DFT results

Hf diffusion along the Σ5(210)[001] STGB in fcc Rh / PBEsol (remark: the same calculation in r2SCAN missed its lab check) / migration barrier of the pair of substitutional Hf and a vacancy on Rh sites (along [1-20]) 2.39 eV / migration barrier of the Hf interstitial or interstitialcy (along [001]) 1.90 eV